Compound	Space group	Case	Functional	Remark	Highest Γ-point phonon frequency [cm^-1]
ZrHfNbN3	P3m1	-	HSE03	without LO-TO splitting	552
In5N2PAs2	R3m	+0.8% (0001) biaxial strain	r²SCAN	without LO-TO splitting	526
FeGa	Pm-3m	-	LDA	without LO-TO splitting	273
Cs3KRb2Au3I3	Cm	-	r2SCAN+D3(BJ)	without LO-TO splitting	103
alpha-osmium tetraphosphide	P2_1/c	-	PBEsol	without LO-TO splitting	521
ScAl2GaN4	Pmm2	on the lattice of YAl2GaN4	PBEsol	without LO-TO splitting	658
Hf3P4	R-3m	-	r²SCAN	without LO-TO splitting	352
Ba2SrAs2	P-3m1	+1.5% biaxial strain parallel to (0001), zero out-of-plane strain	PBEsol	without LO-TO splitting	134
copper tantalum selenide	P-43m	-	PBEsol	without LO-TO splitting	253
Hg3SSe2	Cmc2_1	-	PET-OMat-S+D3(BJ) (machine-learned potential)	without LO-TO splitting	255
YNbN2	P6_3/mmc	+1.5% (0001) biaxial strain	HSE06	without LO-TO splitting	684
indium gallium zinc oxide	R3m	-1.5% strain applied along the [1-100] axis	PBEsol	without LO-TO splitting	626
Na2PtSe2	Cmc2_1	-1.2% strain applied along the [010] axis	r²SCAN	without LO-TO splitting	227
MgAl	Pm-3m	-	r²SCAN	without LO-TO splitting	281
CsRb5C2O6F2	Pm	-	SevenNet-l3i5 (machine-learned potential)	without LO-TO splitting	1344
NbSi2C3	I-4m2	-	PBEsol	without LO-TO splitting	777